Re<sub>6</sub>SnGeC<sub>2</sub> (P4/mmm) by PBEsol => electronic density of states near the Fermi level (within about 0.2 eV) 0.971 states/eV per atom
L12 AuPd<sub>3</sub> by PW91 => electronic density of states near the Fermi level (within about 0.2 eV) 1.270 states/eV per atom, average electron speed at the Fermi level 2.844 10⁵ m/s
CoIr<sub>2</sub>Si<sub>6</sub> (P-3m1) by PBE => electronic density of states near the Fermi level (within about 0.2 eV) 0.318 states/eV per atom
Co<sub>6</sub>AgNi (P-6m2) by PBEsol => electronic density of states near the Fermi level (within about 0.2 eV) 0.821 states/eV per atom, spin polarisation of the electronic states near the Fermi level -64.46 %, max. atomic spin moment m<sub>s</sub> 1.709 μB
Pb<sub>2</sub>Si (Imm2), +1.5% uniaxial strain along [100], other dimensions held by LAK => electronic density of states near the Fermi level (within about 0.2 eV) 0.199 states/eV per atom, E<sub>strain</sub> 1.250 meV per atom, σ (uniaxial, tension positive) 0.779 GPa
AgSbSe<sub>2</sub> (R-3m), on the lattice of AgAsSe2 by r2SCAN => electronic density of states near the Fermi level (within about 0.2 eV) 0.140 states/eV per atom
hcp Ir (P6<sub>3</sub>/mmc), at 5 GPa by LDA => electronic density of states near the Fermi level (within about 0.2 eV) 1.109 states/eV per atom
TaSnS<sub>2</sub>Se<sub>2</sub>, two-dimensional (2D) nanosheet, -1.6% biaxial strain in its plane by LDA => electronic density of states near the Fermi level (within about 0.2 eV) 0.388 states/eV per atom, E<sub>strain</sub> 4.105 meV per atom, avg. in-plane σ<sub>2D</sub> (tension > 0) -1.256 N/m
LuGaN2 (P4/mmm) by r2SCAN (remark: doubtful) => electronic density of states near the Fermi level (within about 0.2 eV) 0.048 states/eV per atom
Pd3Fe (Pm-3m), on the lattice of Co3Fe by LDA => electronic density of states near the Fermi level (within about 0.2 eV) 1.080 states/eV per atom, average electron speed at the Fermi level 3.031 10⁵ m/s, spin polarisation of the electronic states near the Fermi level -47.97 %, max. atomic spin moment m<sub>s</sub> 2.764 μB; vs measured: unstrained Pd3Fe (Cu3Au type, Pm-3m): ordered moment = 2.86 μB (for Fe)
Hf<sub>2</sub>RuNiSi<sub>2</sub> (R-3m), at 1.5 GPa by PBEsol => electronic density of states near the Fermi level (within about 0.2 eV) 0.275 states/eV per atom
PtPd<sub>3</sub>SiGe<sub>3</sub> (Pm), +2% biaxial strain in the (001) plane by PBEsol => electronic density of states near the Fermi level (within about 0.2 eV) 0.264 states/eV per atom
SnP<sub>3</sub> (R-3m) by optB88-vdW => electronic density of states near the Fermi level (within about 0.2 eV) 0.236 states/eV per atom
Co<sub>2</sub>Ni<sub>2</sub>GeSi<sub>3</sub> (Pm), -4.5% biaxial strain in the (100) plane, other dimensions held by PBEsol => electronic density of states near the Fermi level (within about 0.2 eV) 0.314 states/eV per atom, E<sub>strain</sub> 68.92 meV per atom, mean biaxial stress (tension positive) -22.80 GPa
TiSi (Cmmm), -1% biaxial strain in the (001) plane by WC => electronic density of states near the Fermi level (within about 0.2 eV) 0.553 states/eV per atom
Cu3Sb2 (Pn-3m) by PBE => electronic density of states near the Fermi level (within about 0.2 eV) 0.584 states/eV per atom
Au2CuInSn4 (P2/m) by r2SCAN => electronic density of states near the Fermi level (within about 0.2 eV) 0.393 states/eV per atom
NbVP2 (Imm2), -1.5% biaxial strain in the (001) plane by PBEsol (remark: doubtful) => electronic density of states near the Fermi level (within about 0.2 eV) 0.254 states/eV per atom
ZrReS2Te2 (P-6m2) by PBEsol => electronic density of states near the Fermi level (within about 0.2 eV) 0.962 states/eV per atom
Co2NI (P-4m2) by PBEsol => electronic density of states near the Fermi level (within about 0.2 eV) 1.123 states/eV per atom, average electron speed at the Fermi level 1.947 10⁵ m/s, arithmetic mean of the Voigt and Reuss shear moduli 12.34 GPa, polycrystalline Young's modulus (Hill) 35.64 GPa, single-crystal elastic constant C11 149.2 GPa, single-crystal elastic constant C12 99.12 GPa
Ta<sub>2</sub>GeO<sub>2</sub>, two-dimensional (2D) nanosheet by PBEsol => electronic density of states near the Fermi level (within about 0.2 eV) 0.582 states/eV per atom
Pt<sub>3</sub>Cd<sub>3</sub>Sn<sub>2</sub> (Pmm2) by PBEsol => electronic density of states near the Fermi level (within about 0.2 eV) 0.376 states/eV per atom
ZrW<sub>3</sub>TiC<sub>5</sub> (R3m), +1.2% biaxial strain in the (0001) plane by PBEsol => electronic density of states near the Fermi level (within about 0.2 eV) 0.413 states/eV per atom, mean biaxial stress (tension positive) 6.248 GPa
CsCl-type TiRh by LAK => electronic density of states near the Fermi level (within about 0.2 eV) 1.433 states/eV per atom, E − E(P-6m2) -282.1 meV per atom